Rb2Cr2O7 (C2/c), electrons
functional: r²SCAN + SOC
remark: The electrons are so heavy that they may hop rather than move in bands, which the calculation assumes
Seebeck coefficient at 300 K and a carrier concentration of 1e+18 cm⁻³: -785 μV K⁻¹
Seebeck coefficient at 300 K and a carrier concentration of 1e+19 cm⁻³: -587 μV K⁻¹
Seebeck coefficient at 300 K and a carrier concentration of 1e+20 cm⁻³: -388 μV K⁻¹
Seebeck coefficient at 300 K and a carrier concentration of 1e+21 cm⁻³: -189 μV K⁻¹